When TiMoS3 [P21/m] (-2.25% biaxial strain in the (001) plane) is calculated with GFN1-xTB (tight binding) (remark: doubtful: it relaxed to a cell whose proportions differ from the given one's by over 8%), the N(E) within ~0.2 eV of EF is 2.080 states/eV per atom, the E_strain is 4.572 meV per atom and the mean biaxial stress (tension positive) is -1.964 GPa. When ordered Hf₀.₅Zr₀.₅ [P6̄m2] (biaxial ε∥ = -1.5%, (0001) plane) is calculated with WC, the N(E) within ~0.2 eV of EF is 1.010 states/eV per atom and the mean Fermi velocity ⟨vF⟩ is 3.153 10⁵ m/s. When La₂Pd₃IrSi₄ [P4mm] is calculated with DFT-PBE, the N(E) within ~0.2 eV of EF is 0.556 states/eV per atom. We ran DFT (LDA) on Sc₂CO [P6̄m2] and found that its N(E) within ~0.2 eV of EF is 0.092 states/eV per atom.